diamond cubic silicon, Ga at a substitutional site paired with interstitial C, charge 0, spin 1/2, about C2v symmetry, nucleus: Si with 4 Si at 2.33 to 2.36 Å, 3.23 Å from the atom with the most spin, mean of 4 alike by HSE06 (remark: the isotropic part lacks core polarization) -> weakest principal silicon-29 hyperfine coupling -31.3 MHz, middle principal silicon-29 HFC value by magnitude -32.3 MHz, largest-magnitude principal value of the ²⁹Si hyperfine tensor -44.1 MHz
alpha-quartz silica (P3221), O self-interstitial, charge +1, spin 1/2, about C1 symmetry, nucleus: Si with 4 O at 1.57 to 1.78 Å, 1.78 Å from the atom with the most spin by HSE06 (remark: the isotropic part lacks core polarization) -> weakest principal silicon-29 hyperfine coupling 10.3 MHz, middle principal silicon-29 HFC value by magnitude 12.3 MHz, largest-magnitude principal value of the ²⁹Si hyperfine tensor 12.7 MHz
β-silicon nitride, Mg incorporated on the Si sublattice, charge -1, spin 1/2, about Cs symmetry, nucleus: Si with 4 N at 1.64 to 1.77 Å, 3.52 Å from the atom with the most spin, mean of 2 alike by HSE06 (remark: the isotropic part lacks core polarization) -> weakest principal silicon-29 hyperfine coupling 2.58 MHz, middle principal silicon-29 HFC value by magnitude 3.70 MHz, largest-magnitude principal value of the ²⁹Si hyperfine tensor 3.79 MHz
3C-silicon carbide, Si vacancy paired with interstitial H, 3C polytype, charge -1, spin 1, about C3v symmetry, nucleus: Si with 4 C at 1.83 to 1.91 Å, 1.83 Å from the atom with the most spin, mean of 6 alike by HSE06 (remark: the isotropic part lacks core polarization) -> weakest principal silicon-29 hyperfine coupling 10.3 MHz, middle principal silicon-29 HFC value by magnitude 11.2 MHz, largest-magnitude principal value of the ²⁹Si hyperfine tensor 12.0 MHz
zircon-type hafnium silicate, P incorporated on the Si sublattice, charge -2, spin 1/2, about C1 symmetry, nucleus: Si with 4 O at 1.66 to 1.75 Å and 1 P at 2.44 Å, 2.44 Å from the atom with the most spin by HSE06 (remark: this charge is never the stable one; the isotropic part lacks core polarization) -> weakest principal silicon-29 hyperfine coupling -42.1 MHz, middle principal silicon-29 HFC value by magnitude -42.3 MHz, largest-magnitude principal value of the ²⁹Si hyperfine tensor -57.4 MHz
zinc-blende SiGe (F-43m), vacancy of Ge next to interstitial F, an ordered alloy, charge -1, spin 1, about Cs symmetry, nucleus: Si with 1 F at 1.63 Å and 3 Si at 2.34 Å, part of the defect, 4.12 Å from the atom with the most spin by HSE06 (remark: the isotropic part lacks core polarization) -> weakest principal silicon-29 hyperfine coupling 0.02 MHz, middle principal silicon-29 HFC value by magnitude -0.65 MHz, largest-magnitude principal value of the ²⁹Si hyperfine tensor -0.67 MHz
orthorhombic disilicon dinitride oxide (Cmc21), P incorporated on the Si sublattice paired with interstitial H, charge -1, spin 1/2, about C1 symmetry, nucleus: Si with 1 O at 1.62 Å and 3 N at 1.72 to 1.73 Å, 2.74 Å from the atom with the most spin by HSE06 (remark: this charge is never the stable one; the isotropic part lacks core polarization) -> weakest principal silicon-29 hyperfine coupling -8.21 MHz, middle principal silicon-29 HFC value by magnitude -8.97 MHz, largest-magnitude principal value of the ²⁹Si hyperfine tensor -11.2 MHz